DFT results

compound; space group; system; measured; method; result
KCuCrF6; P4mm; -; -; r2SCAN+U; net moment 0.00 μB/atom
Pd2KBr5; C2/c; -; -; r2SCAN+rVV10; energy of formation -0.73 eV/atom
Mn3Na2S4; I-42m; -; -; DFT-r2SCAN; bipolar splitting 0.30 eV
RuZr3; I-42m; -; -; DFT-r2SCAN; net moment 0.00 μB/atom
Ni3ZnAl2; P-3m1; -; -; DFT-r2SCAN; energy of formation -0.53 eV/atom
KFe3CuAs4; P2; -; -; r2SCAN+rVV10; energy of formation -0.13 eV/atom
AlGaBi2O6; Pm; -; -; r2SCAN+rVV10; volume 12.3 Å³/atom
Os2LiKO6; P63/mmc; -; -; DFT-r2SCAN; net moment 0.00 μB/atom
Ruddlesden–Popper FeSr2O3F; -; -; -; DFT-PBE; "largest atomic moment 3.32 μB; magnetisation 0.00 T; lead of parallel spins over the best other order -270 meV per magnetic atom"
TcMnBa2O6; Fm-3m; u: 6.8, double counting: following, kelvin: 600; -; PBEsol+DMFT at 600 K with U = 6.8 eV; magnetic ions' share of the states at the poorer edge of the gap by DMFT, taken as 0 if there is no gap or a wide band sets it 0.0 %
RuSbS; F-43m; -; -; DFT-PBE; net moment 0.00 μB/atom
Pb2O3; R3c; -; Pb2O3 (P21/c): density 10.05 g/cm³ (298 K); optB86b-vdW; "density 9.84 g/cm³; energy above competing phases 34 meV/atom"
ScZn2Sn; P4/mmm; -; -; DFT-r2SCAN; volume 18.2 Å³/atom
Fe3NaO5; C2/m; -; -; DFT-r2SCAN; "density 4.60 g/cm³; energy above competing phases 48 meV/atom; cohesive energy 4.94 eV/atom"
WV2O8; C2; -; -; r2SCANh; computed band gap 2.16 eV
Ca5Ba2; I4/mmm; -; -; DFT-r2SCAN; computed band gap 0.00 eV